Simulation summary

DFT-PBEsol gives the band of the Si-H stretch of SiH bonded to Ge and two Si (one mode per cell) at the reacting site after the step PH3(g) → PH2* + H* (at two bonded surface atoms (bare Ge and bare Ge)) on otherwise H-covered Si(110) (1.3 nm² cell) (remark: not checked against measurements; the product may have lower forms; rough, from few k-points) an IR band intensity per simulation cell (sum over both field directions parallel to the surface) of 88 km/mol.

HSE06 on r²SCAN geometries gives a Ga atom (bonded to 4 O; 3.90 Å from the defect) at interstitial H (charge +1; as a hydroxyl; nearest metals Zn at 2.3 Å, Ga at 2.4 Å, Ga at 2.9 Å, Zn at 3.0 Å and Ga at 3.1 Å) in amorphous Ga-Zn oxide (Ga:Zn = 2:1) (remark: such values missed their lab check; a learned potential made the glass; includes a lasting rearrangement of the glass) a ⁷¹Ga quadrupolar coupling constant C_Q of 23.2 MHz.

RPBE on rescaled r²SCAN geometries gives an additional O atom in a-W2N (mean over cells, equilibrium with ideal triplet O2 gas at half occupancy of the most stable site) (remark: not checked against measurements; a site's energy may be too low, if the glass itself settled; a cell of the glass isn't fully settled; a most stable site has a host atom moved to another place, and a lower one may have been missed; the glass itself settled at a site, which makes this unsure; a learned potential made the glass) a decadic logarithm of the 25 °C gas pressure in bars of -85.4, a decadic logarithm of the 100 °C gas pressure in bars of -66.3 and a decadic logarithm of the 400 °C gas pressure in bars of -32.7.

r²SCAN + harmonic transition-state theory predicts that N_{i} migration in Al3Nb [I4/mmm, no. 139] (along [001], the slowest diffusion direction) (remark: not checked against measurements) has a log₁₀[D(100 °C)/(m² s⁻¹)] of -24.2, a log₁₀[D(400 °C)/(m² s⁻¹)] of -15.8, a log₁₀[D(800 °C)/(m² s⁻¹)] of -12.0, an Arrhenius activation energy Ea of diffusion at 400 °C of 1.38 eV and a log10 D0 (D0 in m²/s, T = 400 °C) of -5.5.

DFT-HSE06 gives the arsenic vacancy (V_As) close to the interface of gallium-terminated GaAs(001) with Al2O3 (distance into GaAs from interface 1 of 1.7 Å, interface 1 being the upper (001) face of GaAs with cation termination, against Al2O3, neighbours 4 Ga) (remark: one site in one model; one charge is only metastable; the defect moves or rebonds away from this site; includes a wider rearrangement of the stack; not converged with the cell's size; this method missed its lab check) a (-1/-2) charge transition level above the VBM of amorphous Al2O3 of 4.25 eV and an Ec − E(-1/-2), amorphous Al2O3 of 1.19 eV.

PBEsol ΔSCF on r²SCAN+rVV10 geometries predicts that a C atom (bonded to H and 2 C; one of 2 alike) of intact adsorbed ScCp3 on clean Cu(111) surface (θ = 1.14 nm⁻²) (remark: its lab check passed, but had no case like this; partly dissociated, with a bond stretched by over 18%) has an EB(C 1s) (EF = 0, calibrated to one experimental line) of 284.25 eV.

HSE06 ΔSCF on r²SCAN+rVV10 geometries predicts that a surface Hf atom (bonded to H and 6 O; 2.1 Å below the adsorbate-free surface's top heavy atom) beside intact adsorbed AlHMe2 on hydroxyl-covered monoclinic HfO2(-111) with OH densities of 2.3 nm⁻² (terminal) and 2.3 nm⁻² (bridging) (θ = 0.76 nm⁻²) (remark: its lab check passed, but had no case like this; a bond of the surface opens; less sure for a transition metal in a compound) has a ΔEB(Hf 4f7/2) relative to the substrate line of 0.00 eV.

ωB97M-V//r²SCAN+rVV10 predicts that the etch step (*N)SiF3 + HCl(g) + H2O(g) → *NH + H2O(g) + SiClF3(g) (HCl breaking the last Si-N back bond, with H2O as the proton's relay; once the site has reacted with 2 HF; the site also has a dative bond) on β-phase Si3N4(0001) with mixed surface termination, 6.0 NH2 plus 6.0 NH per nm² (surface unit cell of 1.50 nm²) (remark: r2SCAN+rVV10 missed its lab check on barriers; a higher saddle may lie on the way; other bonds change too; the reference surface relaxed to a lower form; the saddle covers only a later part of the step) has an intrinsic barrier from the adsorbed state of 1.45 eV, an energy of the transition state relative to the isolated reactants of -0.04 eV and a largest cumulative energy rise from any state to a later one on the reaction and desorption pathway of 1.55 eV.

rev-vdW-DF2 gives an ordered monolayer of the phosphonic acid C7H9O3P (R-PO(OH)2 → RPO3H* + ½ H2, R = benzyl) on bare Ta(110) surface (2-molecule cell, 3.72 molecules/nm²) (remark: this kind of calculation missed its lab check; such changes were mostly too negative) an overlayer-induced change in work function ΔW of -2.21 eV.

r²SCAN ΔSCF on r²SCAN+rVV10 geometries gives an N atom (in a molecule with no bond to the surface; bonded to 3 C; accepting an H bond from O; one of 2 alike) of intact adsorbed tetramethylethylenediamine on α-cristobalite SiO2(101) with 4.9 Q³ silanols/nm² (θ = 0.61 nm⁻²) (remark: its lab check passed, but had no case like this) a N 1s core-level binding energy (CLBE, from the surface's pre-adsorption vacuum level, aligned to one measured peak) of 405.81 eV.

binary-encounter-Bethe (BEB) theory on G0W0 levels//ωB97X-D3(BJ) predicts that gaseous IF7 (name: iodine heptafluoride) (remark: not checked against measurements) has a total electron-impact ionization cross section at 15 eV of 0.00919 Å², a total electron-impact ionization cross section at 20 eV of 1.07 Å², a total electron-impact ionization cross section at 30 eV of 4.50 Å², a total electron-impact ionization cross section at 50 eV of 8.57 Å², a total electron-impact ionization cross section at 70 eV of 10.4 Å² and a total electron-impact ionization cross section at 100 eV of 11.4 Å².

r²SCAN on HSE06 geometries gives a B atom occupying an Al lattice site paired with a vacant N site in 2H-AlN (charge 0, spin 1/2, about Cs symmetry, nucleus: Al with 3 N at 1.90 to 1.92 Å, 3.34 Å from the atom with the most spin, mean of 2 alike) (remark: the isotropic part lacks core polarization) an isotropic component of the aluminum-27 hyperfine interaction of 3.17 MHz and a ²⁷Al anisotropic hyperfine constant b (A∥ = a + 2b) of 3.14 MHz.